Calculated properties

Task: estimate the RPBE at r²SCAN's lattice result for Si-site C next to O-site S in α-quartz SiO₂ (charge 0, C1 symmetry, local vibrational mode: the 2nd highest of 3, in a phonon gap) (remark: its lab check passed, but had no case like this; may lie within the host's longitudinal optical band).
Answer: harmonic wavenumber 875 cm-1